DFT results

Calculations on conduction-band electrons in AsNdPd (P6<sub>3</sub>/mmc, #194) with HSE yield a Seebeck coefficient at 900 K (doping 1e+18 per cm³) of -12 μV/K, a Seebeck coefficient at 900 K (doping 1e+19 per cm³) of -13 μV/K, a Seebeck coefficient at 900 K (doping 1e+20 per cm³) of -17 μV/K and a Seebeck coefficient at 900 K (doping 1e+21 per cm³) of -48 μV/K.
Calculations on holes in NaCa2IO6 (P21/c) with r2SCAN+SOC (remark: The holes are so heavy that they may hop rather than move in bands, which the calculation assumes) yield a highest power factor over relaxation time (300 K) of 8.4 ×10¹⁰ W/(m K² s), a highest power factor over relaxation time (600 K) of 6.2 ×10¹⁰ W/(m K² s) and a highest power factor over relaxation time (900 K) of 5.4 ×10¹⁰ W/(m K² s).